Computed values

compound & symmetry & case & theory & remark & ΔH$_f$ [eV atom⁻¹] \\
\hline
monoclinic W$_4$NbGe$_3$Si$_7$ & Cm & - & DFT (PBE) & doubtful: it includes the strain energy of another functional's geometry & -0.2 \\
Pb3Hf2SnO9 & P4mm & - & DFT (PBEsol) & - & -2.3 \\
trigonal HgLiB$_2$C$_2$ & P$\bar{3}$m1 & - & DFT (PBE) & - & 0.0 \\
triclinic HgCd$_2$MgS$_4$ & P1 & P1 atomic arrangement with 56% mixed pairs & DFT (PBEsol) & - & -0.7 \\
hexagonal BiGaInI & P6$_3$mc & - & rSCAN & doubtful: it includes the strain energy of another functional's geometry & -0.1 \\
PbMgZnN2 & P2/c & - & MACE-MPA-0 (machine-learned potential) & - & 0.0 \\
spinel Rh$_2$MgO$_4$ & - & - & DFT (LDA) & doubtful: it includes the strain energy of another functional's geometry & -1.5 \\
monoclinic In$_4$TeSe$_2$S & Cm & - & vdW-DF-cx & doubtful: it includes the strain energy of another functional's geometry & -0.4 \\